LAK on r2SCAN geometries predicts that a Ga atom (bonded to 4 O at 1.83 to 1.85 Å) in reduced-density amorphous InGaZnO$_4$ (ρ = 5.53 g cm⁻³) (quenched structure 3, no defects) (remark: such values missed their lab check; a learned potential made the glass) has a ⁷¹Ga quadrupolar coupling constant C_Q of -7.3 MHz.